Calculated properties

crystal	space group	case	method	surface energy [J/m²]
BiCaO2F (10-1)	P21/m	terminated by O over CaBi	DFT-r2SCAN	0.40